{"formula": "LiMgPtPb", "sg": "F-43m", "xc": "LAK", "heat of formation [eV/atom]": -0.45}
{"formula": "MgLa2Zn3Al4", "sg": "P-4m2", "xc": "r²SCAN", "heat of formation [eV/atom]": -0.43}
{"formula": "Ru2RhNi2Ga5", "sg": "R-3m", "xc": "SevenNet-l3i5 (machine-learned potential)", "remark": "without LO-TO splitting", "top zone-centre optical mode [cm^-1]": 231}
{"formula": "MgInMnCl6", "sg": "P312", "xc": "MACE-MPA-0 (machine-learned potential)", "heat of formation [eV/atom]": -1.38}
{"formula": "kotulskite (palladium monotelluride)", "sg": "P63/mmc", "case": "+2.25% shear strain between [1-100] and [0001]", "xc": "HSE", "electronic DOS in a window of about ±0.2 eV centered on the Fermi energy [states/eV per atom]": 0.443, "Fermi-surface average of v_F [10⁵ m/s]": 5.561, "total energy per atom referenced to zero strain [meV/atom]": 0.469, "τ [GPa]": 0.280}
{"formula": "Ca2Rh3Pt", "sg": "R-3m", "xc": "HSE", "remark": "doubtful: it includes the strain energy of another functional's geometry", "heat of formation [eV/atom]": -0.65}
{"formula": "LiCuAg3Zn4", "sg": "Imm2", "case": "+0.5% biaxial strain in the (010) plane", "xc": "r²SCAN", "electronic DOS in a window of about ±0.2 eV centered on the Fermi energy [states/eV per atom]": 0.257, "total energy per atom referenced to zero strain [meV/atom]": 0.376, "average in-plane normal stress (+ tensile, − compressive) [GPa]": 0.832}
{"formula": "Fe5PtPd3Ni", "sg": "P4mm", "xc": "GGA-PBEsol", "electronic DOS in a window of about ±0.2 eV centered on the Fermi energy [states/eV per atom]": 0.701, "spin polarisation of the electronic states near the Fermi level [%]": -54.74, "maximum atom-resolved spin moment [Bohr magnetons]": 2.869}